Calculated properties

According to DFT-PBEsol, orthorhombic Cu1 In1 Pt2 (space group Pmmm) has a phonon-limited resistivity at 300 K of 4 μΩ cm.